formula	symmetry	system	theory	remark	result
amorphous In-Ga-Zn-O (In:Ga:Zn = 3:2:1)	-	In atom (bonded to 6 O at 2.11 to 2.39 Å), undefected host, quenched structure no. 4	HSE06 on r2SCAN geometries	such values missed their lab check, which had only other elements; a learned potential made the glass	quadrupole coupling constant C_Q of ¹¹⁵In 260 MHz
α-cristobalite SiO2(101) with 4.9 single silanols per nm²	-	Si atom (in C6H18SbSi2Sn; bonded to 3 C and Sb; one of 2 alike) of the adsorbed product of the step O-SnCl* + Sb(SiMe3)3 → O-Sn(Sb(SiMe3)2)* + SiMe3Cl (earlier: SnCl2 binds at O-H and loses Cl as HCl), coverage 0.61 per nm²	r2SCAN on r2SCAN+rVV10 geometries	the product may have lower forms; less sure, as electrons probably drifted into a level that the hole pulls down	q_Bader(Si) with the core hole (hole charge included) 1.25 e; extra electrons in the adsorbate's Bader volumes with the core hole relative to the ground state (overestimate of charge transfer) 0.11
baddeleyite-type HfO2	-	W interstitial defect, net spin moment: 1 μB for charge -3, 0 μB for charge -4	r2SCAN	one charge is never the lowest (negative U); one charge would lose its carrier to a band; such energies were too low in their lab check	vertical optical ionization energy, electron to the conduction band, initial charge state -4 0.79 eV
GaP	F-43m	Zn on Ga's site at the P core of the 30° Shockley partial, Burgers vector 1/6⟨112⟩, line along ⟨110⟩, glide plane (111), core structure: glide set, with its core atoms paired along the line, one defect per 15.4 Å of line	r2SCAN	this method missed its lab check in Si; includes the potential of a charged line, which depends on the cell	Eb to the dislocation (Eb > 0 attractive), EF − E_VBM = 0.29 eV 0.41 eV; Eb to the dislocation (Eb > 0 attractive), EF − E_VBM = 1 eV 0.41 eV
ZrSiO4	I4_1/amd	Sr replacing Zr	r2SCAN	-	net atomic charge of Sr from Bader analysis, defect charge state 0 1.61 e; net atomic charge of Sr from Bader analysis, defect charge state -2 1.61 e
ScAl7N8	Cm	interstitial Li, an ordered alloy	DD-RSH-CAM	a lower state may be missing; the carriers may be the host's own; this method missed its lab check	(1+/0) level relative to the valence band maximum 5.69 eV; donor ionization energy (1+/0) 0.32 eV
the gas-phase ligand exchange WH(O)2Cl + SiH4 → WH2(O)2 + SiH3Cl	-	-	ωB97M-V//ωB97X-D3(BJ)	not checked against measurements	enthalpy change from reactants to products at 298 K 62.2 kJ mol⁻¹; ΔGr at 1 bar and 100 °C 59.6 kJ mol⁻¹; ΔGr at 1 bar and 200 °C 59.0 kJ mol⁻¹; ΔGr at 1 bar and 300 °C 58.3 kJ mol⁻¹; ΔGr at 1 bar and 400 °C 57.7 kJ mol⁻¹
InGaZnO4 in the amorphous state	-	O atom (bonded to 2 In and 1 Ga; 2.87 Å from the defect) at an O vacancy with one H 2.3 Å away (charge -1; as H on metal; the missing O was bonded to 1 In and 2 Ga; the metals nearest to the vacant site are Ga at 1.5 Å, Zn at 1.6 Å, Zn at 2.3 Å, Ga at 2.5 Å and Ga at 3.0 Å)	LAK on r2SCAN geometries	such values missed their lab check; a learned potential made the glass; metals trap two of the electrons, and in HSE06 such forms are almost never as stable as charge +1	¹⁷O quadrupole coupling constant (C_Q) 5.34 MHz
amorphous In-Ga-Zn-O (In:Ga:Zn = 1:4:1)	-	O atom (bonded to 3 Ga and 1 Zn at 1.95 to 2.02 Å), undefected host, quenched structure no. 6	HSE06 on r2SCAN geometries	such values missed their lab check; a learned potential made the glass	¹⁷O quadrupole coupling constant (C_Q) -2.02 MHz
amorphous oxide of Ga and Zn in the atomic ratio 1:1	-	Ga atom (bonded to 4 O at 1.80 to 1.88 Å) (the higher in coupling of 2 such), undefected host, quenched structure no. 7	HSE06 on r2SCAN geometries	such values missed their lab check; a learned potential made the glass	nuclear quadrupole coupling constant C_Q of ⁷¹Ga 13.1 MHz
amorphous oxide of Ga and Zn in the atomic ratio 2:1	-	O atom (bonded to 3 Ga and 1 Zn; to 2 Ga and 1 Zn without the defect; 3.06 Å from the defect) at an O vacancy with one H 3.0 Å away (charge -1; as H on metal; the missing O was bonded to 2 Ga and 2 Zn; the metals nearest to the vacant site are Ga at 1.1 Å, Ga at 1.7 Å, Zn at 2.5 Å, Ga at 3.2 Å and Zn at 3.4 Å)	HSE06 on r2SCAN geometries	such values missed their lab check; a learned potential made the glass; metals trap two of the electrons; includes a lasting rearrangement of the glass	¹⁷O quadrupole coupling constant (C_Q) -2.61 MHz
threefold-coordinated Ge with two Si and one Ge neighbours and an unpaired dangling bond, near SiO2 on relaxed Si0.5Ge0.5(001)	-	0.5 Å into the Si0.5Ge0.5 from interface 2, total charge 0, reaction: Ge-H + HCl → Ge-Cl + H2	r2SCAN+rVV10	one path at one site in one model; the start differs between HSE06 and r2SCAN; not checked against measurements	Ea (forward) 0.63 eV; energy of reaction (final minus initial state) -0.48 eV
bilayer of α-In2Se3-type Al2Te3, top layer fourfold side down and bottom layer fourfold side up, sliding from AcBbA BcCaB to AcBbA CaAbC stacking	-	sites labeled bottom to top, uppercase for anions and lowercase for cations	LDA	not checked against measurements	γDW (shear, Frenkel-Kontorova) 0.731 eV/nm; energy per unit length of a tensile strain soliton (FK model) 1.274 eV/nm; FK-model width of a tensile domain boundary 6.98 nm
amorphous oxide of In and Ga in the atomic ratio 3:1	-	O atom (bonded to 3 In and 1 Ga; to 2 In and 1 Ga without the defect; 3.90 Å from the defect) at an O vacancy (charge +2; the missing O was bonded to 3 In and 1 Ga; nearest metals In at 1.9 Å, In at 2.2 Å, Ga at 2.4 Å, In at 2.6 Å and In at 3.3 Å)	LAK on r2SCAN geometries	such values missed their lab check; a learned potential made the glass	¹⁷O quadrupole coupling constant (C_Q) -2.71 MHz
IrO2	P4_2/mnm	rutile-type, tension parallel to [110] (other stress components fully relaxed)	PBEsol	not checked against measurements; in r2SCAN an instability sets in before the peak	engineering strain corresponding to the ideal tensile strength 15 %
amorphous oxide of In and Zn in the atomic ratio 1:2	-	H atom (neighbours Zn at 1.60 Å (which has 3 O), Zn at 1.69 Å (4 O); nearest O at 2.73 and 2.84 Å) at interstitial H (charge -1; as H on metal; nearest metals Zn at 1.6 Å, Zn at 1.7 Å, Zn at 3.2 Å, Zn at 3.2 Å and Zn at 3.2 Å)	HSE06 on r2SCAN geometries	such values missed their lab check, which had only other elements; a learned potential made the glass; usually not the lowest form at this charge; the sign means little, as η is near 1	quadrupolar coupling C_Q(²H) 0.052 MHz; EFG asymmetry parameter η 0.93